Calculated properties

With LAK on r²SCAN geometries, we obtain for an O atom (bonded to 1 In, 1 Ga and 1 Zn at 1.81 to 2.09 Å) in amorphous InGaZnO4 (cooled at 3 K/ps) (defect-free, quenched sample 3) (remark: such values missed their lab check; a learned potential made the glass) a ¹⁷O quadrupole coupling constant (C_Q) of 4.60 MHz.